PET-OMAD-S (machine-learned potential) run on Ni2 Sc2 Sn1 in P4/mbm, +1.5% uniaxial strain parallel to [001] finished: energy relative to the unstrained cell = 0.828 meV/atom, uniaxial stress, positive in tension = 1.064 GPa
PET-OMat-S (machine-learned potential) run on Ge1 Se1, 2D sheet, biaxial in-plane strain ε = +0.75% finished: energy relative to the unstrained cell = 0.721 meV/atom, mean in-plane stress, positive in tension = 0.348 N/m